Simulation summary

compound & system & functional & remark & result \\
\hline
clean (0001) facet of Ru & reaction HfCl4 → HfCl3* + Cl* at a full inhibitor layer of trichloro(propyl)silane (bound by Si(nPr)Cl3 → SiC3H7Cl* + 2 Cl*; 1.3 per nm²), less one molecule per cell,, 1.57 nm² cell, gas at 10 Pa & transition-state theory on r²SCAN+rVV10 & not checked against measurements; an unconfirmed saddle; the inhibitors move aside, over an unknown barrier; with estimated vibrations & Arrhenius activation energy of the reaction from the adsorbed state (250 °C) 0.19 eV; log10 of the prefactor of the reaction from the adsorbed state in s⁻¹ (250 °C) 13.1; log10 of the rate constant of the reaction from the adsorbed state in s⁻¹ (250 °C) 11.3; log10 of the reverse rate constant in s⁻¹ (250 °C) 11.5; log10 of the forward rate per site in s⁻¹, ignoring the reverse reaction (250 °C) 4.1 \\
β-Si$_{3}$N$_{4}$(0001) with 6.0 OH/nm² and 6.0 NH/nm² & reaction O-H* + Mo(NtBu)2(NMe2)2 → O-Mo(NtBu)2(NMe2)* + HNMe2 (Mo(NtBu)2(NMe2)2 = bis(tert-butylimido)bis(dimethylamido)molybdenum), 1.50 nm² cell, gas at 10 Pa & transition-state theory on r²SCAN+rVV10 & this method missed its lab check on sticking probabilities; a lower path may exist; the saddle may be that of another motion; the slab has a lower form & Arrhenius activation energy of the reaction from the adsorbed state (250 °C) 0.14 eV; log10 of the prefactor of the reaction from the adsorbed state in s⁻¹ (250 °C) 11.8; log10 of the rate constant of the reaction from the adsorbed state in s⁻¹ (250 °C) 10.5; log10 of the reverse rate constant in s⁻¹ (250 °C) 8.0; log10 of the reaction probability per collision (250 °C) -0.3 \\